Ti2Nb2VN5 (P3m1, No. 156); PET-OMAD-S (machine-learned potential); formation energy per atom: -1.47 eV per atom